First-principles data

Fe10Sr10O29 (No. 47) by r²SCAN+U (remark: the magnetic order is undecided) -> net magnetic moment μ 0.14 μ_B/atom
Pt3OsSc4 (No. 229) by r2SCAN meta-GGA -> net magnetic moment μ 0.00 μ_B/atom
SrV2P4O14 (No. 2) by r²SCAN+U (remark: the magnetic order is undecided) -> net magnetic moment μ 0.19 μ_B/atom
Al3NiMg (No. 123) by r2SCAN meta-GGA -> net magnetic moment μ 0.00 μ_B/atom
Ba5Bi2O2 (P4/mmm) by r²SCAN+rVV10 -> net magnetic moment μ 0.00 μ_B/atom
Ga2Sr3P4 (No. 15) by r²SCAN+rVV10 -> net magnetic moment μ 0.00 μ_B/atom
GaZn3Ba4 (No. 25) by r²SCAN+rVV10 -> net magnetic moment μ 0.00 μ_B/atom
TlKO2 (No. 194) by r2SCAN meta-GGA -> net magnetic moment μ 0.00 μ_B/atom
kesterite-type ZnCu2SiTe4 by r²SCAN+rVV10 -> net magnetic moment μ 0.00 μ_B/atom
ordered ZnTe0.25Se0.75 (No. 160) by HSEsol -> net magnetic moment μ 0.00 μ_B/atom
V4LiO5F7 (No. 1) by r²SCAN+U (remark: the magnetic order is undecided) -> net magnetic moment μ 0.24 μ_B/atom
Pb2Pd3Sb (No. 36) by r²SCAN+rVV10 -> net magnetic moment μ 0.00 μ_B/atom
ZnTi3N (No. 63) by r2SCAN meta-GGA -> net magnetic moment μ 0.00 μ_B/atom
ZnHgTeS (No. 160) by HSE06+D3 -> net magnetic moment μ 0.00 μ_B/atom
Sb2OSeS (No. 12) by HSE06+D3 -> net magnetic moment μ 0.00 μ_B/atom
AlNi4Si3 (No. 6) by r2SCAN meta-GGA -> net magnetic moment μ 0.00 μ_B/atom